## triclinic ordered Hf$_{0.5}$Zr$_{0.5}$O$_2$ (P$\bar{1}$), W substituting for Hf, alloy with ordered site occupancies
DD-RSH-CAM results
max. stable charge state q: 2 e